Calculated properties

Compound & System & Theory & Remark & Quadrupole coupling C_Q of ⁷¹Ga [MHz] \\
\hline
amorphous In-Ga-Zn-O (In:Ga:Zn = 2:3:1) & Ga atom (bonded to 4 O at 1.81 to 1.89 Å) (the 3rd highest in coupling of 3 such), melt-quench model no. 4, without defects & HSE06 on r2SCAN geometries & such values missed their lab check; a learned potential made the glass & -22.1 \\